Simulation summary

Mn8Ir (I4/mmm) / r2SCAN / maximum local moment m_max: 3.79 Bohr magnetons / magnetization: 0.00 T / absolute spin polarisation at the Fermi level: 0.00 % / E(lowest non-FM order) − E(FM): -269 meV per magnetic atom
quadruple perovskite YCu3Cr4O12, element: O, hole: whole / r²SCAN+U, with a whole hole (remark: may be 1 to 2 eV off in a magnet with no gap) / position of the first maximum of dμ/dE in the r2SCAN+U O K-edge XAS: 529.3 eV / energy of the first peak in the r2SCAN+U O K-edge XANES: 529.8 eV / energy of the strongest O K-edge peak in r2SCAN+U: 543.5 eV
CaFe2As2 (I4/mmm) / r2SCAN / ρ_calc: 5.39 g cm⁻³ / formation energy with respect to competing phases: 7 meV atom⁻¹ / E_coh per atom: 4.01 eV atom⁻¹ / density of states at the Fermi energy: 0.11 per eV per atom
NdSBr (P2_1/c) / r²SCAN+rVV10 / bulk modulus: 45 GPa
BaCdBi2 (I4/mmm) / r²SCAN+rVV10 / enthalpy of formation: -0.67 eV atom⁻¹
Tl5Hg2Te5 (C2/m) / r2SCAN / ρ_calc: 8.12 g cm⁻³ / formation energy with respect to competing phases: 27 meV atom⁻¹ / E_coh per atom: 2.16 eV atom⁻¹ / density of states at the Fermi energy: 0.27 per eV per atom
HfTaFe4 (P-3m1) / r²SCAN+rVV10 / average volume per atom: 13.8 A^3/atom
Sc4IrTe (Pnma) / r²SCAN+rVV10 / enthalpy of formation: -0.91 eV atom⁻¹
MgSc2Te4 (Fd-3m) / r2SCAN / bulk modulus: 47 GPa
SrCa(O2)2 (P4/mmm) / HSE06, on the structure from r²SCAN, of the electrons alone, at long wavelengths / Δn (HSE06): 0.085 / n (HSE06): 1.736
NbVO5 (Pnma) / the Bethe-Salpeter equation (on r²SCAN's bands) / E_b^BSE (lowest singlet exciton): 0.500 eV / singlet–triplet exchange splitting of the lowest exciton: 94.6 meV / E(first non-dark singlet) − E(S_1): 0.000 meV
Er2TeSe (R-3m) / r²SCAN+rVV10 / ratio of the second-largest to the largest principal plasma energy: 1 / solar-weighted absorptance of a planar surface: 46 % / visible light transmission (VLT) at 10 nm film thickness: 47 % / −Re(ε)/Im(ε) at a wavelength of 633 nm: 0.36 / reflectivity at 633 nm: 55 % / polarization contrast in reflectance at 633 nm: 13 points